Computed values

Crystal & Space group & Functional & Shear modulus (Hill average) [GPa] & Young's modulus (Hill average) [GPa] & Elastic constant C11 [GPa] & Elastic constant C12 [GPa] & Elastic constant C44 [GPa] & Poisson's ratio (Hill average) \\
\hline
MgYPt$_2$ & Fm$\bar{3}$m & PET-MAD-S 1.6 (machine-learned potential) & 14.68 & 41.97 & 116.6 & 90.51 & 15.88 & 0.429 \\